{"compound": "an O vacancy near the interface of amorphous SiO2 on amorphous InGaZnO4", "system": "0.1 Å into the amorphous SiO2 from interface 2", "method": "DFT-r2SCAN", "remark": "one site in one model; shallow levels aren't counted; a nearby site is lower; a lower state of another sort isn't counted", "stable charge state q at EF = EV (amorphous InGaZnO4) [e]": 2, "stable charge state with the Fermi level at the conduction band minimum of a-InGaZnO4 [e]": 0.00}